Computed values

With DD-RSH-CAM, we obtain for C10H11NTe [P-1] (at 4 GPa) a theoretical band gap of 4.27 eV.
With HSE12+SOC, we obtain for O8SbTi3Zn2 [R-3m] (-1% biaxial strain in the (10-10) plane) a theoretical band gap of 0.00 eV.
With HSE, we obtain for Ag2Ba [Imma] (on the lattice of BaZn2) a theoretical band gap of 0.00 eV.
Calculations on CoNiB2 [Amm2] with r²SCAN yield a theoretical band gap of 0.00 eV.
Calculations on IrCo8 [I4/mmm] with SOGGA yield a theoretical band gap of 0.00 eV.
With HSE, we obtain for Co3Cu4Fe3 [P3m1] (on the lattice of Fe3Co3Pd4) a theoretical band gap of 0.00 eV.
Calculations on C7H6Cl4N2O2 [Cc] (at 2 GPa) with HSE06+D3 yield a theoretical band gap of 3.82 eV.
Calculations on O2W [Fm-3m] with DFT-LDA yield a theoretical band gap of 0.00 eV.
With rVV10, we obtain for C2H8ClN5O [P-1] (-4.5% uniaxial strain along [001], other dimensions held) a theoretical band gap of 4.15 eV.
Calculations on chalcopyrite ZnSnP2 [I-42d] (+2% biaxial strain in the (001) plane) with B3LYP yield a theoretical band gap of 1.72 eV. As measured, unstrained ZnSnP2 (chalcopyrite, I-42d) has a band gap of 1.45 eV.
Calculations on Hf5CrMn6 [Immm] with r²SCAN (remark: doubtful) yield a theoretical band gap of 0.00 eV.
With LAK, we obtain for Au5Ta [P4/mmm] (+1.5% uniaxial strain along [100]) a theoretical band gap of 0.00 eV.
Calculations on VPO5 [P4/nmm] with HSE06+D3 yield a theoretical band gap of 3.07 eV.
With M05-2X, we obtain for Hg3Te7Zn4 [Cm] a theoretical band gap of 3.49 eV.
Calculations on S2Se2Sn5Te [R3m] (on the lattice of Pb5S2Se2Te) with HSE yield a theoretical band gap of 0.53 eV.
With GGA-PBEsol, we obtain for CoPt2 [I4/mmm] (+2% biaxial strain in the (001) plane) a theoretical band gap of 0.00 eV.
With r²SCAN+D3(BJ), we obtain for C18H12IN3O3 [P-1] a theoretical band gap of 2.22 eV.
With HSE, we obtain for CdGeK2SSe3 [Cm] a theoretical band gap of 3.03 eV.
With HISS, we obtain for AsNi5Pb [P4/mmm] (on the lattice of Ni5GeAs) a theoretical band gap of 0.00 eV.
Calculations on AlAsPTl [Pmm2] with TPSSh yield a theoretical band gap of 0.64 eV.
Calculations on PdPt4 [C2/m] (+1% uniaxial strain along [010], other dimensions held) with DFT-LDA yield a theoretical band gap of 0.00 eV.
With HSE, we obtain for Cl4CsCu2Tl [I222] (remark: doubtful: it relaxed to a cell whose proportions differ from the given one's by over 8%) a theoretical band gap of 4.33 eV.
Calculations on Cd4GeO8Si [P2/m] (+2.4% biaxial strain in the (010) plane, other dimensions held) with evGW0@r²SCAN yield a theoretical band gap of 1.73 eV.
With DD-RSH-CAM, we obtain for SZn [Cmcm] a theoretical band gap of 1.82 eV. When SZn (phase not stated) is measured, the band gap is 3.66 eV (direct, bulk).
With HSE12, we obtain for CdClI [P21/m] (+2.4% uniaxial strain along [001]) a theoretical band gap of 3.67 eV.
With GGA-PBEsol, we obtain for ReRu2Sb [Fm-3m] (on the lattice of MnRu2Sb) a theoretical band gap of 0.00 eV.
Calculations on dimorphite (As4S3) [Pnma] (-1% biaxial strain in the (001) plane) with HSE06+D3 (remark: doubtful: the cell may not be fully relaxed) yield a theoretical band gap of 2.94 eV.
With HSE, we obtain for TaSb [P213] a theoretical band gap of 0.00 eV.
With HSE, we obtain for Cs3PS2Se [Cm] (Cm order with 33% unlike pairs) a theoretical band gap of 3.08 eV.
With GGA-PBEsol, we obtain for SrSbO3 [C2/m] (on the lattice of SrBiO3) a theoretical band gap of 0.89 eV.
With HSE, we obtain for B2CaTe4 [I4/m] a theoretical band gap of 1.17 eV.
With DFT-LDA, we obtain for ordered YP0.25Sb0.75 [Cmmm] a theoretical band gap of 0.00 eV.